Calculated properties

1. InGaZnO₄ with an amorphous structure, Zn atom (bonded to 4 O; 2.90 Å from the defect) at an O vacancy (charge +2; the missing O was bonded to 1 In and 2 Ga; nearest metals Ga at 1.9 Å, Ga at 2.2 Å, In at 2.3 Å, Zn at 2.8 Å and Zn at 2.9 Å): DFT-r2SCAN (remark: not checked against measurements; a learned potential made the glass; without the cell's charged background, about 0.2 eV higher per unit of positive charge; with the core hole its sign may differ) initial-state Zn 1s binding-energy shift (relative to its element's mean in the defect-free film) 0.34 eV, initial-state Zn 1s binding-energy shift (relative to the same atom without the defect) 0.29 eV